Relaxed structures from a DFT study of a Ga vacancy near the interface of Si3N4 on the polar faces of Al0.25Ga0.75N

They can include metastable forms and reference structures, such as a clean host or a free molecule. Learned potentials proposed many of the starting structures, and made any amorphous part.

A periodic cell (Al20Ga54H21N146Si50, charge +3), relaxed in r2SCAN:
291
Lattice="11.4786 0 0 -0.4415 11.4701 0 -0.3003 -0.2072 23.7841" pbc="T T T"
H 7.324 10.429 0.033
N 10.184 1.193 0.507
N 0.029 6.623 0.541
N 9.171 4.394 0.691
N 6.977 1.987 0.813
N 3.808 2.712 0.836
N 6.056 5.026 0.76
N 10.549 9.685 0.824
N 4.288 11.079 0.782
N 0.728 3.523 0.851
N 8.277 7.366 0.948
N 5.207 8.045 0.899
N 2.091 8.898 0.867
N 1.612 0.411 1.005
N 3.065 5.809 0.996
N 7.466 10.45 1.034
Ga 8.743 2.476 1.22
Ga 10.147 7.855 1.237
Al 9.255 10.971 1.338
Ga 6.502 0.287 1.414
Ga 3.346 0.893 1.429
Al 0.384 1.687 1.364
Ga 5.655 3.186 1.373
Ga 10.944 4.88 1.403
Ga 7.801 5.526 1.377
Al 4.737 6.267 1.433
Ga 1.756 7.051 1.383
Al 0.813 10.184 1.442
Ga 2.552 4.085 1.45
Ga 6.934 8.67 1.461
Ga 3.868 9.341 1.484
N 0.338 1.764 3.293
N 8.785 2.491 3.261
N 10.947 4.878 3.346
N 10.079 7.834 3.261
N 9.238 10.891 3.288
N 6.513 0.197 3.376
N 3.47 0.945 3.391
N 5.636 3.314 3.351
N 2.551 4.052 3.409
N 7.801 5.522 3.366
N 4.8 6.33 3.371
N 1.683 7.117 3.411
N 6.929 8.609 3.447
N 3.877 9.318 3.418
N 0.811 10.058 3.375
Ga 8.303 7.328 3.568
Ga 1.66 0.444 3.912
Ga 10.096 1.219 3.948
Ga 6.98 2.014 3.899
Ga 9.202 4.256 3.917
Al 6.04 5.044 3.942
Al 3.002 5.827 3.905
Ga 7.446 10.445 3.94
Ga 3.872 2.747 3.973
Ga 0.786 3.528 3.971
Ga -0.085 6.649 4.027
Al 5.18 8.069 3.984
Al 2.123 8.859 4.002
Ga 10.527 9.575 3.979
Ga 4.325 11.145 4.026
N 6.052 5.039 5.834
N 2.943 5.862 5.846
N 1.651 0.433 5.898
N 10.112 1.126 5.906
N 6.984 1.973 5.886
N 3.848 2.745 5.921
N 0.723 3.602 5.929
N 9.247 4.276 5.878
N 5.16 8.12 5.872
N 2.179 8.873 5.9
N 7.429 10.46 5.904
N 10.556 9.325 6.046
N 4.372 11.136 5.985
N -0.168 6.808 6.061
Al 6.529 0.259 6.532
Ga 8.777 2.402 6.518
Ga 5.606 3.209 6.537
Ga 2.537 4.062 6.534
Ga 4.721 6.314 6.534
Al 1.726 7.161 6.524
Al 3.86 9.397 6.535
Ga 3.423 0.955 6.571
Ga 0.378 1.748 6.573
Al 10.931 4.859 6.556
Ga 7.764 5.188 6.567
N 10.223 7.919 6.585
Ga 6.706 8.883 6.597
Ga 0.857 10.113 6.599
Ga 9.223 10.809 6.59
N 10.191 7.916 8.122
N 6.558 0.216 8.424
N 8.771 2.497 8.441
N 10.999 4.803 8.416
N 7.837 5.551 8.39
N 1.768 7.115 8.387
N 6.962 8.625 8.422
N 3.953 9.334 8.408
N 3.438 1.007 8.523
N 0.428 1.706 8.528
N 5.641 3.289 8.478
N 2.617 4.011 8.482
N 4.835 6.316 8.467
N 0.891 10.202 8.539
N 9.23 10.897 8.503
Ga 8.378 7.37 8.888
Ga 9.234 4.293 9.048
Ga 0.006 6.61 8.973
Ga 10.109 1.236 9.129
Ga 6.989 2.003 9.111
Al 3.904 2.761 9.121
Al 6.091 5.034 9.073
Ga 3.029 5.808 9.114
Al 5.215 8.076 9.059
Ga 7.449 10.438 9.126
Ga 4.323 11.145 9.087
Al 1.741 0.471 9.194
Ga 0.857 3.518 9.153
Ga 2.192 8.867 9.153
Ga 10.615 9.725 9.177
N 8.398 7.397 10.8
N 9.208 4.314 10.939
N 6.149 5.009 10.938
N -0.013 6.669 10.885
N 5.231 8.087 10.916
N 3.92 2.773 11.007
N 2.978 5.845 11.041
N 7.443 10.413 11.05
N 4.279 11.056 11.009
N 1.697 0.461 11.097
N 10.079 1.294 11.052
N 7.052 1.986 11.059
N 0.828 3.503 11.131
N 2.209 8.814 11.089
N 10.578 9.752 11.168
Ga 10.983 4.885 11.52
Ga 7.015 8.585 11.543
Ga 6.474 0.175 11.614
Al 8.798 2.579 11.588
Ga 7.888 5.64 11.557
Ga 4.795 6.271 11.579
Ga 10.12 7.911 11.595
Al 3.956 9.277 11.638
Ga 3.485 0.976 11.735
Al 0.363 1.711 11.672
Ga 5.684 3.233 11.661
Al 1.681 7.081 11.673
Ga 2.617 4.06 11.807
Ga 9.144 11.028 11.785
Ga 0.971 10.124 11.891
H 0.228 1.491 13.239
H 3.684 1.115 13.298
N 6.107 0.017 13.432
N 8.959 2.949 13.379
N 10.812 5.211 13.432
N 6.998 8.272 13.417
N 8.103 5.783 13.456
N 5.027 6.106 13.458
N 1.4 7.157 13.531
N 10.005 7.828 13.475
N 4.074 8.697 13.556
N 5.594 3.144 13.731
N 2.967 4.281 13.664
N 9.043 -0.009 13.794
N 1.581 9.833 13.809
H 0.002 4.543 13.859
Si 9.165 4.573 13.922
H 6.565 3.398 13.954
Si 8.411 7.423 14.002
Si 5.505 7.619 14.044
H 4.276 9.624 13.969
Si -0.202 6.848 14.116
Si 4.567 4.657 14.229
H 0.454 2.65 14.299
Si 2.393 8.342 14.318
H 9.342 10.973 14.361
Si 5.634 1.348 14.477
Si 6.977 11.183 14.493
Si 8.86 1.729 14.568
N 0.556 3.403 14.991
Si 2.18 3.899 15.128
Si 0.9 10.606 15.11
N 7.287 1.385 15.152
N 1.532 0.808 15.375
N 10.673 10.649 15.527
N 9.214 4.332 15.586
N 3.381 2.739 15.71
N 5.701 7.656 15.749
N 8.473 7.857 15.704
N 4.673 0.468 15.773
N 10.11 1.842 15.766
N 6.602 10.174 15.789
N -0.378 6.793 15.862
Si 10.625 3.465 16.024
N 4.72 4.836 15.955
N 2.815 8.042 15.998
Si -0.093 0.807 16.142
Si 3.03 1.178 16.145
H 9.04 5.115 16.203
N 1.956 5.254 16.249
Si 7.046 8.586 16.302
Si 9.809 7.58 16.75
Si 4.378 7.925 16.746
N 1.285 10.013 16.743
Si 5.276 10.859 16.784
Si 4.547 3.343 16.851
H 6.443 2.075 16.951
Si 0.503 5.75 17.006
Si 3.446 5.391 17.06
Si -0.367 10.19 17.148
N 4.249 9.571 17.384
N 11.075 4.209 17.47
Si 2.512 9.163 17.451
N 5.704 2.365 17.598
H 6.804 6.034 17.692
N 2.598 1.346 17.792
N 10.299 8.909 17.794
N -0.144 0.307 17.862
N 9.395 6.428 17.939
N 6.854 0.11 18.041
N 4.058 6.701 17.955
N 7.085 8.757 18.014
N 3.495 4.002 18.063
H 2.035 0.609 18.19
N 0.601 6.743 18.445
H 8.751 2.131 18.493
Si 7.924 5.981 18.645
Si 7.373 10.349 18.746
Si 2.667 2.726 18.794
Si 10.061 3.878 18.909
Si 5.92 1.265 19.02
N 9.641 2.197 18.983
N 8.353 4.42 19.202
Si 10.561 6.506 19.226
N 2.109 8.845 19.191
Si 10.357 0.673 19.269
N 8.977 10.66 19.369
Si 10.109 9.286 19.497
Si 6.495 8.111 19.572
Si 4.268 6.272 19.678
N 4.981 -0.076 19.828
N 1.293 3.018 19.831
Si 1.605 7.263 19.789
N 10.925 4.972 19.941
N 3.8 2.295 19.99
N 5.421 4.897 20.041
N 2.559 5.853 20.133
N 7.49 6.847 20.104
N 4.888 7.915 20.134
N 6.396 2.467 20.249
N 9.89 7.763 20.181
N 6.641 9.736 20.186
Si 7.103 4.039 20.292
N 2.136 0.309 20.372
Si 1.711 10.054 20.436
Si 1.125 4.647 20.465
N -0.032 9.874 20.461
Si 4.888 3.359 20.614
Si 3.768 0.733 20.652
Si 4.776 9.719 20.663
Si 1.12 1.586 20.908
N 10.979 0.927 21.002
H -0.393 10.688 20.975
Si 8.68 7.356 21.323
N 0.701 7.363 21.422
H 0.158 8.227 21.377
N 3.13 9.863 21.542
Si 7.248 10.058 21.785
N 8.364 0.25 22.034
N 7.336 4.319 22.046
N 0.772 4.816 22.191
N 9.539 6.018 22.232
N 8.178 8.701 22.227
H 7.546 0.82 22.28
N 4.06 0.934 22.34
N 4.489 3.642 22.275
N 5.525 10.126 22.285
Si 9.799 1.24 22.351
N 1.646 2.276 22.413
N 10.091 3.02 22.394
H 5.452 6.155 22.403
Si -0.167 6.229 22.475
Si 8.949 4.393 22.678
Si 5.742 4.754 22.768
Si 4.038 10.816 22.801
Si 3.403 2.405 22.889
Si 0.355 3.34 22.897
H 1.849 8.677 23.627
H 10.216 9.495 23.582
H 7.919 7.347 23.712
H 4.921 7.898 23.659

A periodic cell (Al20Ga54H21N146Si50, charge +1), relaxed in r2SCAN:
291
Lattice="11.4786 0 0 -0.4415 11.4701 0 -0.3003 -0.2072 23.7841" pbc="T T T"
H 7.386 10.24 0.055
N 10.186 1.162 0.503
N 0.017 6.608 0.567
N 9.157 4.38 0.689
N 6.981 1.947 0.792
N 3.814 2.684 0.839
N 0.737 3.49 0.845
N 6.074 4.999 0.773
N 4.288 11.054 0.777
N 8.292 7.338 0.946
N 5.236 8.021 0.926
N 2.097 8.876 0.876
N 10.539 9.624 0.895
N 1.612 0.367 1.002
N 3.08 5.78 0.952
N 7.478 10.382 1.052
Ga 8.735 2.464 1.237
Ga 6.528 0.236 1.406
Ga 3.344 0.863 1.441
Al 0.39 1.652 1.369
Ga 5.672 3.156 1.387
Ga 10.94 4.843 1.404
Al 4.745 6.243 1.443
Ga 1.769 7.02 1.391
Ga 10.11 7.803 1.413
Al 9.255 10.932 1.373
Ga 2.562 4.07 1.457
Ga 7.818 5.542 1.453
Ga 3.883 9.306 1.494
Al 0.805 10.143 1.472
Ga 6.982 8.588 1.578
N 0.342 1.723 3.29
N 8.781 2.468 3.257
N 10.95 4.811 3.31
N 9.236 10.873 3.318
N 6.517 0.166 3.369
N 3.465 0.917 3.396
N 5.641 3.277 3.351
N 2.558 4.027 3.408
N 7.796 5.498 3.378
N 4.804 6.299 3.365
N 1.712 7.091 3.379
N 10.026 7.766 3.408
N 3.868 9.298 3.425
N 0.789 10.026 3.411
N 6.929 8.57 3.492
Ga 1.657 0.412 3.932
Ga 6.984 1.979 3.914
Ga 9.195 4.25 3.931
Al 3.02 5.804 3.917
Ga 10.091 1.209 3.956
Ga 3.881 2.723 3.982
Ga 0.787 3.494 3.97
Al 6.054 5.013 3.957
Al 5.179 8.046 4.002
Al 2.115 8.821 4.014
Ga 10.497 9.528 4.021
Ga 7.437 10.399 3.969
Ga 4.329 11.117 4.029
Ga -0.048 6.561 4.066
Ga 8.253 7.262 4.144
N 6.093 5.012 5.842
N 3.021 5.821 5.843
N 1.672 0.413 5.916
N 10.099 1.191 5.915
N 6.991 1.926 5.894
N 3.887 2.729 5.928
N 0.768 3.495 5.928
N 9.243 4.306 5.883
N 0.084 6.451 5.937
N 5.168 8.107 5.883
N 2.166 8.842 5.917
N 7.433 10.4 5.929
N 4.368 11.114 5.986
N 10.516 9.444 6.205
Ga 7.864 5.624 6.382
Ga 6.966 8.57 6.438
Al 6.54 0.191 6.528
Ga 8.748 2.509 6.501
Ga 5.668 3.235 6.519
Ga 2.56 4.041 6.507
Al 10.991 4.806 6.493
Ga 4.772 6.29 6.5
Al 1.728 7.065 6.47
Al 3.898 9.357 6.527
Ga 3.453 0.953 6.564
Ga 0.392 1.718 6.577
Ga 0.909 10.126 6.647
Ga 9.144 10.954 6.62
N 10.059 8.296 6.815
N 10.149 8.176 8.165
N 7.857 5.608 8.341
N 6.552 0.224 8.429
N 8.761 2.532 8.44
N 10.993 4.814 8.399
N 1.755 7.134 8.369
N 6.974 8.635 8.388
N 3.948 9.345 8.413
N 3.451 1.03 8.527
N 0.432 1.72 8.548
N 5.653 3.304 8.476
N 2.622 4.025 8.475
N 4.842 6.33 8.459
N 9.213 10.971 8.534
N 0.921 10.245 8.584
Ga 0.025 6.59 8.939
Ga 8.321 7.382 8.932
Ga 9.202 4.343 8.988
Al 6.129 5.057 9.012
Al 5.239 8.098 9.01
Ga 10.096 1.3 9.13
Ga 6.989 2.013 9.087
Al 3.921 2.787 9.098
Ga 0.861 3.539 9.132
Ga 3.044 5.824 9.082
Ga 2.198 8.875 9.143
Ga 7.43 10.424 9.09
Ga 4.324 11.153 9.07
Al 1.765 0.512 9.207
Ga 10.63 9.848 9.228
N 8.402 7.429 10.834
N 9.201 4.344 10.911
N 6.161 5.036 10.906
N -0.023 6.704 10.86
N 5.238 8.11 10.893
N 3.923 2.801 10.998
N 2.977 5.87 11.024
N 7.445 10.431 11.038
N 4.277 11.074 11.005
N 1.712 0.5 11.123
N 10.081 1.331 11.061
N 7.052 2.003 11.052
N 0.826 3.536 11.124
N 2.207 8.835 11.091
N 10.584 9.805 11.206
Ga 10.969 4.911 11.487
Ga 7.889 5.66 11.545
Ga 4.804 6.292 11.542
Ga 7.009 8.614 11.54
Ga 6.478 0.192 11.592
Al 8.792 2.613 11.568
Ga 5.693 3.265 11.627
Ga 10.124 7.951 11.591
Al 3.959 9.29 11.613
Ga 3.508 1.008 11.723
Al 0.363 1.748 11.67
Al 1.679 7.102 11.653
Ga 2.617 4.088 11.784
Ga 9.132 11.067 11.776
Ga 0.983 10.156 11.894
H 0.225 1.536 13.239
H 3.774 1.164 13.3
N 6.102 0.016 13.416
N 8.948 2.971 13.368
N 10.806 5.23 13.414
N 5.023 6.12 13.437
N 6.992 8.29 13.418
N 8.097 5.801 13.453
N 1.394 7.173 13.52
N 10.004 7.846 13.474
N 4.071 8.707 13.545
N 5.587 3.165 13.713
N 2.958 4.296 13.652
N 9.03 0.014 13.792
H -0.002 4.56 13.829
N 1.584 9.85 13.815
H 6.556 3.413 13.944
Si 9.16 4.592 13.909
Si 8.407 7.439 13.993
Si 5.5 7.629 14.03
H 4.276 9.636 13.952
Si -0.206 6.862 14.107
Si 4.562 4.671 14.208
H 0.443 2.668 14.282
Si 2.392 8.355 14.306
Si 5.597 1.354 14.437
H 9.329 10.995 14.352
Si 6.963 11.202 14.485
Si 8.84 1.748 14.555
N 0.549 3.415 14.982
N 7.262 1.405 15.131
Si 2.172 3.913 15.114
Si 0.893 10.614 15.113
N 1.518 0.817 15.373
N 10.665 10.656 15.527
N 9.211 4.349 15.575
N 3.369 2.747 15.696
N 5.693 7.666 15.74
N 8.467 7.869 15.699
N 4.656 0.471 15.76
N 10.096 1.854 15.755
N 6.592 10.187 15.781
N 4.707 4.845 15.94
N -0.384 6.802 15.856
Si 10.618 3.476 16.012
N 2.808 8.051 15.99
Si -0.109 0.817 16.137
Si 3.019 1.188 16.138
H 9.04 5.131 16.194
N 1.947 5.264 16.241
Si 7.037 8.598 16.293
Si 9.802 7.589 16.746
Si 4.371 7.932 16.738
N 1.277 10.022 16.746
Si 4.536 3.351 16.836
Si 5.264 10.87 16.774
H 6.423 2.074 16.93
Si 0.495 5.758 17.003
Si 3.438 5.399 17.052
Si -0.375 10.202 17.15
Si 2.504 9.165 17.449
N 4.24 9.578 17.376
N 11.066 4.214 17.461
N 5.69 2.37 17.58
H 6.801 6.045 17.688
N 2.589 1.359 17.785
N 10.291 8.918 17.791
N -0.156 0.319 17.858
N 9.39 6.435 17.934
N 4.05 6.707 17.947
N 6.845 0.122 18.031
N 3.486 4.008 18.049
N 7.077 8.768 18.005
H 2.036 0.618 18.19
N 0.594 6.748 18.442
H 8.731 2.138 18.515
Si 7.919 5.99 18.644
Si 7.362 10.36 18.739
Si 2.663 2.736 18.793
Si 10.052 3.884 18.903
Si 5.905 1.277 19.011
N 9.635 2.204 18.978
N 8.345 4.427 19.193
Si 10.555 6.509 19.225
N 2.1 8.844 19.186
Si 10.35 0.682 19.276
N 8.969 10.669 19.361
Si 10.099 9.291 19.497
Si 6.492 8.122 19.57
Si 4.263 6.276 19.675
N 4.97 -0.069 19.811
N 1.288 3.024 19.828
Si 1.593 7.264 19.797
N 10.918 4.974 19.933
N 3.802 2.299 19.98
N 5.412 4.901 20.025
N 2.553 5.857 20.131
N 7.488 6.857 20.099
N 4.884 7.921 20.123
N 6.391 2.474 20.233
N 9.885 7.766 20.174
N 6.632 9.749 20.176
Si 7.099 4.044 20.293
N 2.131 0.313 20.359
N -0.037 9.88 20.45
Si 1.707 10.058 20.431
Si 1.111 4.649 20.477
Si 3.763 0.736 20.649
Si 4.884 3.365 20.616
Si 4.769 9.728 20.657
Si 1.115 1.588 20.907
N 10.975 0.926 20.999
H -0.398 10.691 20.97
Si 8.68 7.365 21.329
N 0.688 7.358 21.426
H 0.146 8.222 21.384
N 3.123 9.866 21.528
Si 7.241 10.081 21.78
N 8.353 0.267 22.026
N 7.334 4.312 22.038
N 0.754 4.815 22.194
N 9.53 6.017 22.227
N 8.189 8.734 22.193
H 7.549 0.819 22.349
N 4.057 0.926 22.332
N 4.494 3.633 22.275
N 5.515 10.133 22.266
Si 9.795 1.233 22.377
N 1.651 2.275 22.402
N 10.091 3.013 22.395
H 5.456 6.13 22.41
Si -0.182 6.23 22.514
Si 8.941 4.388 22.696
Si 5.751 4.737 22.8
Si 4.032 10.809 22.807
Si 3.408 2.395 22.899
Si 0.355 3.33 22.904
H 1.845 8.673 23.636
H 7.959 7.301 23.719
H 4.984 7.886 23.691
H 10.18 9.376 23.655

A periodic cell (Al20Ga54H21N146Si50, charge +3), relaxed in HSE06:
291
Lattice="11.4786 0 0 -0.4415 11.4701 0 -0.3003 -0.2072 23.7841" pbc="T T T"
H 7.338 10.402 0.037
N 10.191 1.181 0.496
N 0.041 6.61 0.529
N 9.174 4.381 0.67
N 6.981 1.975 0.825
N 3.818 2.697 0.83
N 0.746 3.502 0.831
N 6.071 5.017 0.75
N 10.553 9.669 0.849
N 4.293 11.065 0.775
N 5.222 8.04 0.911
N 2.096 8.892 0.873
N 1.621 0.387 1.016
N 3.09 5.791 0.978
N 8.303 7.363 0.971
N 7.471 10.437 1.038
Ga 8.747 2.468 1.212
Ga 10.181 7.835 1.284
Al 9.258 10.962 1.342
Ga 6.506 0.275 1.412
Ga 3.353 0.881 1.428
Al 0.397 1.669 1.356
Ga 5.662 3.182 1.369
Ga 2.565 4.076 1.443
Ga 10.956 4.853 1.376
Ga 7.815 5.518 1.369
Al 4.753 6.257 1.431
Ga 1.779 7.034 1.374
Ga 6.947 8.659 1.482
Ga 3.871 9.328 1.493
Al 0.815 10.168 1.465
N 8.784 2.484 3.249
N 0.347 1.738 3.283
N 5.644 3.312 3.349
N 10.959 4.822 3.289
N 10.12 7.802 3.304
N 9.23 10.891 3.294
N 6.507 0.192 3.376
N 3.471 0.934 3.393
N 2.565 4.04 3.401
N 7.822 5.514 3.356
N 4.83 6.325 3.365
N 1.728 7.101 3.367
N 3.88 9.311 3.43
N 0.798 10.04 3.404
N 6.952 8.601 3.47
Ga 8.335 7.316 3.557
Ga 1.663 0.425 3.913
Ga 10.099 1.227 3.928
Ga 6.984 2.01 3.889
Ga 9.226 4.249 3.899
Al 6.066 5.041 3.936
Al 3.033 5.816 3.897
Ga 7.44 10.448 3.944
Ga 3.882 2.739 3.968
Ga 0.799 3.504 3.959
Al 5.192 8.064 3.987
Al 2.116 8.825 4.002
Ga 10.502 9.567 3.982
Ga 4.322 11.134 4.029
Ga -0.013 6.552 4.062
N 6.106 5.046 5.834
N 3.048 5.829 5.838
N 1.656 0.392 5.907
N 10.106 1.203 5.891
N 6.983 1.984 5.886
N 3.871 2.727 5.92
N 0.78 3.482 5.92
N 9.277 4.264 5.867
N 0.077 6.433 5.924
N 5.173 8.132 5.88
N 2.137 8.832 5.909
N 7.397 10.513 5.913
N 4.354 11.121 5.991
N 10.427 9.501 6.118
Al 6.495 0.284 6.53
Ga 8.77 2.453 6.505
Ga 5.617 3.225 6.524
Ga 2.557 4.05 6.501
Al 11.029 4.803 6.488
Ga 4.77 6.314 6.521
Al 1.705 7.046 6.453
Al 3.83 9.375 6.526
Ga 3.419 0.949 6.564
Ga 0.4 1.712 6.568
Ga 7.816 5.189 6.554
Ga 6.693 8.932 6.608
Ga 0.851 10.098 6.623
Ga 9.133 11.002 6.611
N 9.748 8.485 6.77
N 9.876 8.32 8.014
N 6.532 0.242 8.429
N 8.752 2.536 8.44
N 11.002 4.763 8.401
N 7.849 5.579 8.382
N 1.776 7.11 8.365
N 6.907 8.674 8.443
N 3.92 9.341 8.409
N 3.432 1.018 8.524
N 0.421 1.691 8.538
N 5.64 3.31 8.473
N 2.621 4.015 8.473
N 4.853 6.332 8.468
N 9.183 10.989 8.524
N 0.884 10.211 8.562
Ga 8.265 7.392 8.921
Ga 9.23 4.315 9.05
Ga 0.191 6.403 9.041
Ga 10.088 1.302 9.147
Ga 6.977 2.024 9.108
Al 3.909 2.77 9.112
Ga 0.882 3.477 9.15
Al 6.098 5.044 9.069
Ga 3.073 5.799 9.1
Al 5.184 8.1 9.063
Ga 7.415 10.476 9.146
Ga 4.306 11.15 9.083
Al 1.749 0.481 9.202
Ga 2.173 8.864 9.153
Ga 10.602 9.877 9.232
N 8.382 7.413 10.812
N 9.203 4.33 10.943
N 6.149 5.02 10.937
N -0.018 6.664 10.889
N 5.218 8.096 10.923
N 3.918 2.782 11.002
N 2.974 5.851 11.031
N 4.27 11.06 11.01
N 1.693 0.466 11.104
N 10.07 1.318 11.068
N 7.043 1.998 11.059
N 0.829 3.508 11.129
N 2.194 8.818 11.091
N 7.432 10.43 11.067
N 10.561 9.782 11.191
Ga 10.973 4.866 11.545
Ga 6.46 0.191 11.621
Al 8.783 2.596 11.596
Ga 7.881 5.649 11.569
Ga 4.793 6.279 11.582
Ga 10.106 7.928 11.586
Ga 6.996 8.605 11.558
Al 3.942 9.283 11.64
Ga 3.483 0.985 11.73
Al 0.359 1.718 11.677
Ga 5.678 3.244 11.661
Al 1.69 7.088 11.686
Ga 2.619 4.065 11.806
Ga 9.122 11.06 11.812
Ga 0.97 10.135 11.906
H 0.229 1.492 13.242
H 3.681 1.128 13.299
N 6.103 0.04 13.439
N 8.948 2.961 13.385
N 10.81 5.212 13.442
N 6.989 8.268 13.423
N 8.1 5.788 13.464
N 5.024 6.104 13.459
N 1.39 7.165 13.534
N 9.998 7.823 13.463
N 4.066 8.695 13.558
N 5.585 3.148 13.735
N 2.959 4.29 13.663
N 9.035 0.009 13.807
N 1.575 9.836 13.813
H -0.007 4.545 13.882
Si 9.161 4.58 13.931
H 6.553 3.403 13.959
Si 8.405 7.425 14.006
Si 5.497 7.616 14.047
H 4.27 9.619 13.972
Si -0.211 6.852 14.117
Si 4.558 4.656 14.233
H 0.459 2.65 14.313
Si 2.387 8.348 14.323
H 9.333 10.995 14.377
Si 5.626 1.364 14.487
Si 6.967 11.204 14.503
Si 8.854 1.745 14.579
N 0.557 3.408 14.994
Si 2.18 3.91 15.133
Si 0.899 10.611 15.116
N 7.281 1.399 15.16
N 1.531 0.811 15.378
N 10.674 10.656 15.527
N 9.214 4.332 15.59
N 3.38 2.747 15.703
N 5.696 7.66 15.749
N 8.47 7.864 15.702
N 4.669 0.48 15.774
N 10.115 1.848 15.763
N 6.594 10.181 15.787
N -0.388 6.794 15.858
Si 10.627 3.469 16.025
N 4.706 4.839 15.956
N 2.812 8.045 16
Si -0.091 0.81 16.145
Si 3.029 1.187 16.145
H 9.042 5.108 16.215
N 1.947 5.259 16.253
Si 7.04 8.594 16.298
Si 4.376 7.929 16.747
N 1.281 10.015 16.741
Si 9.804 7.582 16.751
Si 5.272 10.866 16.786
Si 4.537 3.345 16.853
H 6.429 2.069 16.951
Si 0.49 5.753 17.008
Si 3.437 5.395 17.064
Si -0.369 10.194 17.149
Si 2.509 9.161 17.448
N 4.241 9.575 17.372
N 11.07 4.217 17.468
N 5.688 2.359 17.592
H 6.804 6.043 17.694
N 2.589 1.358 17.785
N 10.296 8.911 17.789
N -0.145 0.309 17.859
N 9.397 6.427 17.938
N 6.84 0.114 18.04
N 4.053 6.705 17.952
N 7.079 8.764 18.009
N 3.492 4.006 18.065
H 2.03 0.62 18.186
N 0.595 6.748 18.438
H 8.738 2.142 18.543
Si 7.927 5.986 18.646
Si 7.366 10.355 18.741
Si 2.673 2.727 18.798
Si 10.062 3.886 18.907
Si 5.9 1.271 19.019
N 9.653 2.205 18.979
N 8.355 4.424 19.199
Si 10.561 6.511 19.228
N 2.11 8.84 19.181
Si 10.36 0.677 19.27
N 8.975 10.666 19.357
Si 10.104 9.29 19.489
Si 6.495 8.112 19.567
Si 4.267 6.273 19.674
N 4.982 -0.082 19.823
N 1.302 3.022 19.831
Si 1.6 7.26 19.78
N 10.93 4.976 19.936
N 3.817 2.279 19.976
N 5.418 4.897 20.042
N 2.557 5.854 20.122
N 7.489 6.846 20.101
N 4.889 7.917 20.124
N 6.398 2.474 20.235
N 9.881 7.769 20.177
N 6.643 9.735 20.181
Si 7.099 4.048 20.286
N 2.137 0.307 20.355
N -0.029 9.875 20.442
Si 1.714 10.052 20.421
Si 1.128 4.652 20.462
Si 4.892 3.353 20.612
Si 3.769 0.718 20.651
Si 4.778 9.721 20.656
Si 1.127 1.585 20.899
N 10.986 0.921 20.997
H -0.386 10.689 20.955
Si 8.676 7.353 21.322
H 0.142 8.211 21.347
N 0.689 7.351 21.396
N 3.133 9.871 21.525
Si 7.25 10.052 21.782
N 8.374 0.238 22.035
N 7.339 4.316 22.034
N 0.772 4.809 22.182
N 9.538 6.012 22.222
N 8.168 8.692 22.226
H 7.557 0.812 22.261
N 4.06 0.924 22.336
N 4.495 3.629 22.269
N 5.525 10.122 22.273
Si 9.808 1.229 22.355
N 1.657 2.269 22.401
N 10.098 3.008 22.387
H 5.445 6.143 22.397
Si -0.171 6.219 22.468
Si 8.954 4.384 22.668
Si 5.745 4.745 22.76
Si 4.041 10.809 22.796
Si 3.409 2.395 22.884
Si 0.362 3.328 22.885
H 1.847 8.698 23.635
H 10.224 9.471 23.61
H 7.962 7.362 23.739
H 4.941 7.896 23.675
